Calculated properties

compound; symmetry; system; functional; remark; result
monoclinic InGeTe3; P2_1/m; -; BEEF-vdW; -; density of states within about 0.2 eV of the Fermi level 0.353 states/eV per atom
monoclinic NbPdNi2Si4 (niobium palladium nickel silicide); Pm; -; HSE06; -; density of states within about 0.2 eV of the Fermi level 0.238 states/eV per atom
rhombohedral intermetallic MnFe2Al4; R-3m; -; LDA; not the ground state; "density of states within about 0.2 eV of the Fermi level 0.587 states/eV per atom; spin polarisation near the Fermi level -17.05 %; largest spin moment on one atom 2.654 μB"
trigonal ZrRuSb (zirconium ruthenium antimonide); P31m; -; AM05; -; density of states within about 0.2 eV of the Fermi level 0.503 states/eV per atom
tetragonal NiSiP2; P-4m2; (001) biaxial strain, ε = -0.5%; GGA-PBEsol; -; "density of states within about 0.2 eV of the Fermi level 0.378 states/eV per atom; mean Fermi velocity 5.222 10⁵ m/s; energy relative to the unstrained cell 0.235 meV/atom; mean in-plane stress, positive in tension -0.598 GPa"
tetragonal Mo2Ba2PO5; P4/mmm; -; r²SCAN; -; density of states within about 0.2 eV of the Fermi level 0.257 states/eV per atom
tetragonal intermetallic CaAuGa6; P4/mmm; -; LDA; doubtful: the k-mesh, or the interpolation on it, may be too coarse; density of states within about 0.2 eV of the Fermi level 0.301 states/eV per atom
Sc4CoCu3; P4/mmm; -1.2% biaxial strain in the (001) plane; r²SCAN; -; "density of states within about 0.2 eV of the Fermi level 0.643 states/eV per atom; spin polarisation near the Fermi level 5.55 %; orbital moment of the most magnetic element 0.032 μB; mean in-plane stress, positive in tension -1.649 GPa"
tetragonal intermetallic RhPt8; I4/mmm; +1.5% strain applied along the [001] axis; r²SCAN+SOC; -; "density of states within about 0.2 eV of the Fermi level 1.664 states/eV per atom; energy relative to the unstrained cell 1.840 meV/atom; uniaxial stress, positive in tension 2.509 GPa"
orthorhombic intermetallic Ru2CoAgAl6; Amm2; P = 10 GPa; r²SCAN+SOC; -; density of states within about 0.2 eV of the Fermi level 0.340 states/eV per atom
tetragonal Mn5Si2Al; I4/mmm; -; GGA-PBEsol; -; "density of states within about 0.2 eV of the Fermi level 1.113 states/eV per atom; spin polarisation near the Fermi level -7.90 %; shear modulus (Hill average) 102.7 GPa; Young's modulus (Hill average) 263.5 GPa; elastic constant C11 366.2 GPa; elastic constant C12 38.67 GPa"
AgCu2Sn4; C2/m; -; rev-vdW-DF2; -; density of states within about 0.2 eV of the Fermi level 0.364 states/eV per atom